First-principles data

Calculations on rhombohedral K2Sn2O3 [R32, no. 155] (ion: K, by: vacancy, directions: 1) with a learned potential (on structures that it relaxed and DFT didn't) yield a MLIP migration energy for vacancy-mediated K diffusion along the most favorable pathway of 1.03 eV.